First-principles data

Compound  Space group  System  Method  Result  lab value
SrPbFe4O6  Cmmm  -  DFT-PBE  mean density of states in a window of roughly ±0.4 eV centred on EF 0.715 states/eV per atom; spin polarisation of the electronic states near the Fermi level -57.16 %  -
KNa₂Cl₃  Immm  uniaxial [100] strain of +2%  AM05  calculated lowest direct bandgap 4.960 eV  -
Li₂HfMoO₆  R3  uniaxial [0001] strain of -1%  DFT-PBEsol  average lateral strain 0.300 %  -
AlCu  P6₃/mmc  cell parameters taken from SnCu  DFT (LDA)  calculated VBM–CBM gap 0.00 eV  unstrained AlCu (C2/m): band gap = 0 eV (metallic, no gap)